Computed values

HISS run on a Si dangling bond (backed by three O) with added H near the interface of SiO2 on Si(001) under 1.5% biaxial compression, 3.3 Å into the amorphous SiO2 from interface 2 (remark: one site in one model; a lower structure may be missing; the same calculation in HSE06 missed its lab check) finished: passivation reaction energy ΔEr (products minus reactants, H₂ molecules as the atom reservoir, EF at mid-gap of Si) = -2.06 eV
HISS run on a Si vacancy with added 4 H near the interface of SiO2 on the polar faces of 4H-SiC, 0.7 Å into the 4H-SiC from interface 1, the Si face, (0001), of 4H-SiC against SiO2 (remark: one site in one model; the defect moves or rebonds away from this site; includes a wider rearrangement of the stack; not checked against measurements) finished: defect passivation energy (products minus reactants) for a molecular H₂ reservoir, with EF midway between the VBM and CBM of 4H-SiC = -6.24 eV
hybrid DFT (HSE06) run on Fe on Ga's site with added H near the interface of SiO2 on the polar faces of GaN, 3.2 Å deep in GaN, interface 1, Ga-face (0001) GaN/SiO₂ (remark: one site in one model; its depth differs with its charge; not checked against measurements) finished: energy change upon passivation, with atoms supplied by or released as H₂ molecules and the Fermi energy at the center of the GaN bandgap (negative when exothermic) = -0.22 eV
hybrid DFT (HSE06) run on O on N's site with added H near the interface of pseudomorphic Al0.25Ga0.75N on GaN(0001), 4.2 Å deep in GaN, interface 1, Ga-face (0001) GaN/Al₀.₂₅Ga₀.₇₅N (remark: one site in one model; the passivant doesn't stay bonded at the defect; not checked against measurements) finished: energy change upon passivation, with atoms supplied by or released as H₂ molecules and the Fermi energy at the center of the GaN bandgap (negative when exothermic) = 1.26 eV
hybrid DFT (HSE06) run on model 2 of the a-SiO₂/a-InGaZnO₄ interface with a nearby O vacancy and added H, 1.2 Å into the a-InGaZnO₄ from interface 1 (remark: one site in one model; the defect moves or rebonds away from this site; a lower state of another sort isn't counted; an unsure charge correction; a lower structure may be missing; the passivant doesn't stay bonded at the defect; its depth differs with its charge; not checked against measurements) finished: passivation reaction energy at the midgap Fermi level of amorphous InGaZnO₄, chemical potential set by H₂ molecules (negative if exothermic) = -1.57 eV
hybrid DFT (HSE06) run on tungsten on the gallium site with added hydrogen near the interface of a-HfO₂ on a-InGaZnO₄, 2.8 Å into the a-InGaZnO₄ from interface 1 (remark: one site in one model; includes a wider rearrangement of the stack; an unsure charge correction; its depth differs with its charge; not checked against measurements) finished: passivation reaction energy at the midgap Fermi level of amorphous InGaZnO₄, chemical potential set by H₂ molecules (negative if exothermic) = -1.84 eV
HISS run on an As vacancy with added H near the interface of Al2O3 on Ga-terminated GaAs(001), 1.7 Å into the GaAs from interface 1, the upper cation-terminated (001) face of GaAs against Al2O3 (remark: one site in one model; includes a wider rearrangement of the stack; the passivant doesn't stay bonded at the defect; its depth differs with its charge; not checked against measurements) finished: energy change upon passivation, with atoms supplied by or released as H₂ molecules and the Fermi energy at the center of the GaAs bandgap (negative when exothermic) = -0.54 eV
HISS run on nitrogen on the oxygen site with added hydrogen near the interface of a-Al₂O₃ on a-InGaZnO₄, 6.6 Å into the a-InGaZnO₄ from interface 2 (remark: one site in one model; includes a wider rearrangement of the stack; an unsure charge correction; the passivant doesn't stay bonded at the defect; its depth differs with its charge; not checked against measurements) finished: passivation reaction energy at the midgap Fermi level of amorphous InGaZnO₄, chemical potential set by H₂ molecules (negative if exothermic) = -1.76 eV
hybrid DFT (HSE06) run on V_As–H complex near the Al₂O₃/cation-terminated In₀.₅Ga₀.₅As(001) interface, 2.0 Å beneath interface 1 in In₀.₅Ga₀.₅As, upper cation-terminated (001) In₀.₅Ga₀.₅As–Al₂O₃ interface (remark: one site in one model; includes a wider rearrangement of the stack; not checked against measurements) finished: energy change upon passivation, with atoms supplied by or released as H₂ molecules and the Fermi energy at the center of the In₀.₅Ga₀.₅As bandgap (negative when exothermic) = 0.19 eV
DFT (r2SCAN) run on nitrogen on the oxygen site with added hydrogen near the interface of a-Al₂O₃ on a-InGaZn₄O₇, 2.2 Å into the a-InGaZn₄O₇ from interface 1 (remark: one site in one model; not checked against measurements) finished: passivation reaction energy at the midgap Fermi level of amorphous InGaZn₄O₇, chemical potential set by H₂ molecules (negative if exothermic) = -1.73 eV
DFT (r2SCAN) run on Hf on Ga's site with added H near the interface of amorphous Al2O3 on β-Ga2O3(-201), depth 2.3 Å in β-Ga₂O₃ (from interface 1) (remark: one site in one model; its depth differs with its charge; not checked against measurements) finished: passivation reaction energy (negative if exothermic) exchanging atoms with H2 molecules (Fermi level at mid-gap of β-Ga2O3) = -0.55 eV
DFT (r2SCAN) run on O vacancy with added 2 H near the interface of Hf0.5Zr0.5O2/SiO2 on Si(001), 0.1 Angstrom into the amorphous Hf₀.₅Zr₀.₅O₂ layer from interface 2, the first SiO₂–Hf₀.₅Zr₀.₅O₂ interface (remark: one site in one model; the defect moves or rebonds away from this site; includes a wider rearrangement of the stack; a lower state of another sort isn't counted; a lower structure may be missing; not checked against measurements) finished: passivation reaction energy ΔEr (products minus reactants, H₂ molecules as the atom reservoir, EF at mid-gap of Si) = -0.86 eV
HISS run on P on Si's site with added H near the interface of Al2O3 on Si(001), 3.2 Å into the Si from interface 1, the upper (001) face of Si against Al2O3 (remark: one site in one model; includes a wider rearrangement of the stack; the passivant doesn't stay bonded at the defect; not checked against measurements) finished: passivation reaction energy ΔEr (products minus reactants, H₂ molecules as the atom reservoir, EF at mid-gap of Si) = 0.82 eV
DFT (r2SCAN) run on C on O's site with added H near the interface of amorphous Al2O3 on bixbyite In2O3(001), 2.5 Å into the bixbyite In2O3 from interface 1 (remark: one site in one model; the defect moves or rebonds away from this site; an unsure charge correction; the passivant doesn't stay bonded at the defect; includes a wider rearrangement of the stack; its depth differs with its charge; not checked against measurements) finished: reaction energy of defect passivation against H₂ molecules, with EF half the band gap below the conduction band edge of bixbyite-structured In₂O₃ (negative for an exothermic reaction) = -2.17 eV
hybrid DFT (HSE06) run on missing oxygen atom with 2 added hydrogen atoms near the GaN(0001)/HfO₂ interface, GaN(0001)/a-HfO₂, Ga face, interface 1, distance 0.8 Å into a-HfO₂ (remark: one site in one model; includes a wider rearrangement of the stack; a lower structure may be missing; not checked against measurements) finished: energy change upon passivation, with atoms supplied by or released as H₂ molecules and the Fermi energy at the center of the GaN bandgap (negative when exothermic) = -1.48 eV
HISS run on C_Si–H complex near the Si(001)/HfO₂ interface, 3.2 Å deep in Si, interface 1, top HfO₂/Si(001) interface (remark: one site in one model; the passivant doesn't stay bonded at the defect; its depth differs with its charge; not checked against measurements) finished: passivation reaction energy ΔEr (products minus reactants, H₂ molecules as the atom reservoir, EF at mid-gap of Si) = -0.72 eV